Within r2SCAN+rVV10, C14H32Gd2O28 [P-1] is found to have an elastic constant (C24) of 0.5 GPa, an elastic constant (C25) of -1.6 GPa, an elastic constant (C26) of -7.0 GPa, an elastic constant (C34) of -1.1 GPa, an elastic constant (C35) of 1.9 GPa and an elastic constant (C36) of -0.6 GPa.

C6H8BaN6O8 [P-1] was studied in r2SCAN+rVV10, where its shear modulus equals 10.8 GPa, its Young's modulus equals 29.0 GPa, its Poisson ratio equals 0.35, its density equals 2.58 g/cm³, its hydrostatic bulk modulus equals 24.0 GPa and its universal anisotropy index equals 20.